Simulation summary

FePb4S14Sb6 (space group P21/c, #14); PBE0; energy of formation: -0.42 eV/atom